First-principles data

[r2SCAN+rVV10] Mg(0001) (P6_3/mmc)/PtGe2(110) (Pnnm) interface: W_sep = 1.50 J m-2, minimum distance across the interface d_min = 2.63 Å, work function difference (Mg minus PtGe2) = -0.588 eV
[r2SCAN+rVV10] Fm-3m CaTe(100) on Fm-3m Xe(100): W_sep = 0.210 J m-2, minimum distance across the interface d_min = 3.59 Å, interface dipole potential = 0.702 eV